First-principles data

When monoclinic manganese(II) pyrophosphate (Mn₂P₂O₇) (space group C2/m) (in the unit cell of Co₂P₂O₇) is calculated with PBEsol+DMFT, the calculated bandgap energy is 5.29 eV.
We ran PBEsol on monoclinic Zr₂Ir₂Al₃Ga (space group Cm) ((010) in-plane biaxial strain of +3%, no out-of-plane cell relaxation) and found that its calculated bandgap energy is 0.00 eV.
We ran HSE06 on tetragonal Ag₈Cd (space group I4/mmm) and found that its calculated bandgap energy is 0.00 eV.
When Mg2As2O7 (space group P-1) (on the lattice of Mg2V2O7) is calculated with HSE06, the calculated bandgap energy is 4.90 eV.
We ran LDA on Mg2SnCdSe4 (space group C2/m) and found that its calculated bandgap energy is 0.21 eV.
When tetragonal K₂InH₅ (space group P4/mmm) is calculated with PBEsol, the calculated bandgap energy is 1.02 eV.
When monoclinic ZrSi₃S₈ (space group P2/m) is calculated with HSE06+D3(BJ), the calculated bandgap energy is 0.44 eV.
We ran HSE06 on Zn2Si2PSb2As (space group P1) and found that its calculated bandgap energy is 1.11 eV.